1. KCdSbCl6(11-20) slab (P312, #149), 6.8 Å film: DFT-PBEsol surface energy σ 0.12 J/m^2
2. AlBNP (Pmc21, #26), O-for-N substitution (ON), 1 in 8: r2SCAN+D3(BJ) calculated largest eigenvalue gap in the neighborhood of the Fermi level 1.131 eV, calculated electronic gap between occupied and empty levels 0.000 eV
3. ScAsTe, (010) thin film, about 8 Å thick (on the ordered crystal's own axes), with Sb for the outermost As: DFT-PBEsol mean distance to the closest neighbouring atom 2.777 Å, vertical distance between the top and bottom atoms 6.362 Å, shortest interatomic distance between a substituted site and the remainder of the film 2.712 Å
4. Ag2SnS2Te (Cmc21): SevenNet-0 (machine-learned potential) E_f -0.20 eV per atom
5. Nb3W3Ga2 (R32, #155): DFT-PBEsol E_f -0.09 eV per atom
6. ordered SnGe0.5Si1.5N4 (R3m, #160), neutral N vacancy (VN) (next to 1 Ge and 3 Si), 28-atom cell, from the pure elements: MACE-MPA-0+D3(BJ) (machine-learned potential) E_form 3.11 eV
7. Pb8S4SeTe3 (P-1), neutral Se-on-Pb antisite (site 1 of 4), 32-atom cell: HSEsol calculated largest eigenvalue gap in the neighborhood of the Fermi level 0.756 eV, calculated electronic gap between occupied and empty levels 0.756 eV
8. HfZr4TiN6 (P4mm, #99): DFT-PBEsol mean density of states in a window of roughly ±0.4 eV centred on EF 0.354 states/eV per atom